DFT results

gas-phase reaction Ti(N(CH3)2)3Cp → Ti(CH3NCH2)(N(CH3)2)Cp + HN(CH3)2 by r²SCAN+rVV10//PBE0-D3(BJ) (remark: not checked against measurements) -> ΔH_rxn at 298 K 165.0 kJ mol⁻¹